First-principles data

Within DD-PBE0, an O vacancy holding two H in amorphous Ga-Zn oxide (Ga:Zn = 1:5) (mean over sites) (remark: a learned potential made the glass; not checked against measurements) is found to have a reaction energy per H for filling the vacancy from H2 gas (negative = favorable), charge state 0 when empty and 0 when filled, Fermi level at the CBM of -0.14 eV.